1. Al2Ga2N2AsP [P2], O_i[0], 32-atom simulation cell: DFT (PBE) (remark: doubtful) density of states within about 0.4 eV of the Fermi energy 0.112 states/eV per atom
2. NiMoSi [F-43m]: DFT (PBE) density of states within about 0.4 eV of the Fermi energy 1.112 states/eV per atom, spin polarization P close to the Fermi level 11.94 %, largest local magnetic moment (spin contribution) 0.822 μB
3. Cu2Ag [P-3m1], Li_Ag, 1 of 9 replaced: DFT (PBEsol) (remark: doubtful) density of states within about 0.4 eV of the Fermi energy 0.301 states/eV per atom
4. Li4PdCdIn2 [R3m]: DFT (PBEsol) density of states within about 0.4 eV of the Fermi energy 0.343 states/eV per atom
5. NiTi2HfSi4 [Pm]: r2SCAN meta-GGA density of states within about 0.4 eV of the Fermi energy 0.524 states/eV per atom
6. Pt2SSe3 [P3m1]: optB88-vdW density of states within about 0.4 eV of the Fermi energy 0.224 states/eV per atom
7. Al4Li9 [P-1], Ga_Al (site 1 of 2), 1 of 8 replaced: DFT (PBE) density of states within about 0.4 eV of the Fermi energy 0.258 states/eV per atom
8. ordered W0.5Mo0.5P1.5As0.5 [Cm], V_W[0], 36-atom simulation cell: DFT (PBE) density of states within about 0.4 eV of the Fermi energy 0.345 states/eV per atom
9. SnSi3CGe3 [Pmm2], neutral Si-on-Sn antisite, 32-atom cell: DFT (PBEsol) density of states within about 0.4 eV of the Fermi energy 0.167 states/eV per atom
10. Au10SrRb [P6/mmm]: LDA+SOC (remark: doubtful) density of states within about 0.4 eV of the Fermi energy 0.333 states/eV per atom
11. ordered Ge1.5Si1.5C [P3m1], Sb_Ge (next to 1 Ge and 3 Si), 1 of 12 replaced: LAK density of states within about 0.4 eV of the Fermi energy 0.133 states/eV per atom
12. ε-triiron nitride, B_N, 25% B substitution: DFT (PBEsol) density of states within about 0.4 eV of the Fermi energy 0.849 states/eV per atom, spin polarization P close to the Fermi level -33.28 %, total magnetization of the cell 24.5 μB, largest local magnetic moment (spin contribution) 2.103 μB
13. rocksalt hafnium(IV) carbide, Zr_Hf, 1 of 16 replaced: DFT-LDA (remark: doubtful) density of states within about 0.4 eV of the Fermi energy 0.143 states/eV per atom
14. AlW2Si3 [P4mm], Sn_Si (next to 4 Al, 1 Si and 5 W), 1 of 12 replaced: LAK density of states within about 0.4 eV of the Fermi energy 0.312 states/eV per atom
15. NiCoSi4 [R-3m], Mn_Co, 1 of 4 replaced: DFT (PBE) density of states within about 0.4 eV of the Fermi energy 0.309 states/eV per atom
16. MoZrN2 [P-6], Pb_Zr (3-fold site), 16.7% Pb substitution: vdW-DF-C09 density of states within about 0.4 eV of the Fermi energy 0.373 states/eV per atom
17. TiMnP2 [P-3m1], Se_P, 25% Se substitution: r2SCAN meta-GGA density of states within about 0.4 eV of the Fermi energy 0.431 states/eV per atom, spin polarization P close to the Fermi level -5.74 %, total magnetization of the cell 8.089 μB, largest local magnetic moment (spin contribution) 3.947 μB
18. NiMoTi2 [Fm-3m], V_Ni[0], 32-atom simulation cell: DFT (PBEsol) density of states within about 0.4 eV of the Fermi energy 0.691 states/eV per atom
19. La2NP [R-3m], +1% biaxial strain in the (0001) plane ({111} of the parent cubic lattice): DFT (PBE) (remark: doubtful) density of states within about 0.4 eV of the Fermi energy 0.151 states/eV per atom
20. FeCdO2 [R-3m], Cd_Fe[0], 28-atom simulation cell: DFT (PBE) density of states within about 0.4 eV of the Fermi energy 0.320 states/eV per atom, spin polarization P close to the Fermi level -75.86 %, total magnetization of the cell 24.84 μB, largest local magnetic moment (spin contribution) 3.656 μB
21. Cu4Ag3Ni [Cm]: DFT (PBEsol) density of states within about 0.4 eV of the Fermi energy 0.469 states/eV per atom
22. rocksalt titanium(III) nitride [Fm-3m], S_N, 1 of 16 replaced: r2SCAN meta-GGA density of states within about 0.4 eV of the Fermi energy 0.407 states/eV per atom
23. ordered HfMo0.5W0.5O5 [Cm]: r2SCAN meta-GGA (remark: doubtful: the average over energy may be far from the value at the Fermi level itself, and can even change the other way) density of states within about 0.4 eV of the Fermi energy 0.008 states/eV per atom
24. ordered In0.5Ga0.5As0.5Sb0.5 [R3m]: DFT (PBEsol) density of states within about 0.4 eV of the Fermi energy 0.102 states/eV per atom